Within r²SCAN+rVV10, F₁₀H₅Li₄Mg₄Rb₃ (Amm2) is found to have a B_0 of 60 GPa.